Calculated properties

Task: estimate the PBEsol result for TiCuB (Cmcm).
Answer: min. optical phonon freq. at Γ (imag. as negative) 186.6 cm^-1

Q: What does PBEsol give for RhCuSe4 (P2/m)?
A: The min. optical phonon freq. at Γ (imag. as negative) is 75.53 cm^-1.

Q: What does PBEsol give for Ba2SbSnP (P21/m) (remark: doubtful: it relaxed to a cell whose proportions differ from the given one's by over 8%)?
A: The min. optical phonon freq. at Γ (imag. as negative) is 33.64 cm^-1.

Q: What does SevenNet-0 (machine-learned potential) give for Ti5Pd3 (P4/mmm) (remark: doubtful: it relaxed to a cell whose proportions differ from the given one's by over 8%)?
A: The min. optical phonon freq. at Γ (imag. as negative) is 43.33 cm^-1.

Task: estimate the PET-OMAD-S (machine-learned potential) result for Hf2NbC3 (I4/mmm).
Answer: min. optical phonon freq. at Γ (imag. as negative) 125.1 cm^-1

Task: estimate the MACE-MPA-0 (machine-learned potential) result for CaMg3Zn (P21/m).
Answer: min. optical phonon freq. at Γ (imag. as negative) 80.74 cm^-1

Q: What does PET-OMat-S (machine-learned potential) give for Mg2Pd (I4/mcm)?
A: The min. optical phonon freq. at Γ (imag. as negative) is 104.8 cm^-1.

Q: What does PET-OMat-S (machine-learned potential) give for YNbN2 (P63/mmc)?
A: The min. optical phonon freq. at Γ (imag. as negative) is 112.5 cm^-1.

Task: estimate the MACE-MPA-0 (machine-learned potential) result for TiNbVIr (F-43m).
Answer: min. optical phonon freq. at Γ (imag. as negative) 150.5 cm^-1

Task: estimate the SevenNet-0 (machine-learned potential) result for SrNiCuSi (R3m).
Answer: min. optical phonon freq. at Γ (imag. as negative) 69.88 cm^-1

Task: estimate the PBEsol result for Rh2In9 (P21/c).
Answer: min. optical phonon freq. at Γ (imag. as negative) 23.94 cm^-1

Q: What does PBEsol give for Sr2Pt2Al3 (C2/m)?
A: The min. optical phonon freq. at Γ (imag. as negative) is 69.69 cm^-1.

Task: estimate the PBEsol result for RhPtGe (F-43m).
Answer: min. optical phonon freq. at Γ (imag. as negative) 186.8 cm^-1

Q: What does PBEsol give for LaAu2Zn2 (I4/mmm)?
A: The min. optical phonon freq. at Γ (imag. as negative) is 56.23 cm^-1.

Task: estimate the PET-MAD-S 1.6+D3(BJ) (machine-learned potential) result for Rb2LiAs (Cmcm).
Answer: min. optical phonon freq. at Γ (imag. as negative) 47.55 cm^-1

Q: What does MACE-MPA-0 (machine-learned potential) give for CuSbSe (Pnma)?
A: The min. optical phonon freq. at Γ (imag. as negative) is 22.87 cm^-1.

Task: estimate the PBEsol result for Co4Ni8Cu (C2/m).
Answer: min. optical phonon freq. at Γ (imag. as negative) 98.89 cm^-1

Q: What does rVV10 give for TaSnSe4 (C2/m)?
A: The min. optical phonon freq. at Γ (imag. as negative) is -89.19 cm^-1.

Q: What does MACE-MPA-0 (machine-learned potential) give for Ag6InAl (R-3)?
A: The min. optical phonon freq. at Γ (imag. as negative) is -41.52 cm^-1.

Q: What does EAM (force field) give for Fe3Pt2Ni (C2/m)?
A: The min. optical phonon freq. at Γ (imag. as negative) is 64.82 cm^-1.

Q: What does EAM (force field) give for Fe4NiAl5 (P4/mmm)?
A: The min. optical phonon freq. at Γ (imag. as negative) is 76.17 cm^-1.

Q: What does MACE-MPA-0 (machine-learned potential) give for Ti4Fe (I4/m)?
A: The min. optical phonon freq. at Γ (imag. as negative) is 82.64 cm^-1.

Task: estimate the PBEsol result for InGa4Bi (P6/mmm).
Answer: min. optical phonon freq. at Γ (imag. as negative) -49.77 cm^-1

Q: What does PBEsol give for Rb2SnZn2Te4 (C2/m)?
A: The min. optical phonon freq. at Γ (imag. as negative) is 40.05 cm^-1.

Task: estimate the PBEsol result for LaTi2Ga4 (I4/mmm).
Answer: min. optical phonon freq. at Γ (imag. as negative) 102.8 cm^-1

Q: What does PBEsol give for Cs2SrMnBr6 (P-3m1)?
A: The min. optical phonon freq. at Γ (imag. as negative) is 20.21 cm^-1.

Task: estimate the PET-MAD-S 1.6 (machine-learned potential) result for In2AlNAs2 (P3m1).
Answer: min. optical phonon freq. at Γ (imag. as negative) 51.13 cm^-1

Task: estimate the PBEsol result for Au2Pd3Sn2 (C2/m).
Answer: min. optical phonon freq. at Γ (imag. as negative) 54.60 cm^-1

Q: What does EAM (force field) give for Ti8Al (I4/mmm)?
A: The min. optical phonon freq. at Γ (imag. as negative) is 166.0 cm^-1.

Task: estimate the MACE-MPA-0 (machine-learned potential) result for ZrCoSi (P4/nmm).
Answer: min. optical phonon freq. at Γ (imag. as negative) 146.5 cm^-1

Task: estimate the PBEsol result for Ti3Pt2NiGe3 (P3m1).
Answer: min. optical phonon freq. at Γ (imag. as negative) 74.40 cm^-1

Task: estimate the PBEsol result for Pd2NiAu3Sn6 (C2/m).
Answer: min. optical phonon freq. at Γ (imag. as negative) 35.56 cm^-1